First-principles data

When monoclinic Mn2 S6 Te1 (space group C2/m) is calculated with r2SCAN+rVV10, the mean phonon frequency is 220 1/cm, the Debye temp. (from avg. phonon frequency) is 423 K, the maximum phonon gap is 0 1/cm, the zero-point vibrational energy is 41.0 meV atom⁻¹ and the specific heat at constant volume at 298 K is 0.470 J/(g K).
When C5H6O4 (space group P-1) is calculated with r2SCAN+rVV10, the first moment of the normalized carbon partial phonon density of states is 884 1/cm, the first moment of the normalized hydrogen partial phonon density of states is 1649 1/cm and the first moment of the normalized oxygen partial phonon density of states is 502 1/cm.
When CsHoSiS4 (space group P212121) is calculated with r2SCAN+rVV10, the first moment of the normalized cesium partial phonon density of states is 56 1/cm, the first moment of the normalized holmium partial phonon density of states is 100 1/cm, the first moment of the normalized silicon partial phonon density of states is 404 1/cm and the first moment of the normalized sulfur partial phonon density of states is 247 1/cm.
We ran r2SCAN on monoclinic Ca2 Ga1 Ir1 O6 (space group P2_1/c) and found that its mean phonon frequency is 335 1/cm, its Debye temp. (from avg. phonon frequency) is 643 K, its maximum phonon gap is 71 1/cm, its zero-point vibrational energy is 62.3 meV atom⁻¹ and its specific heat at constant volume at 298 K is 0.450 J/(g K).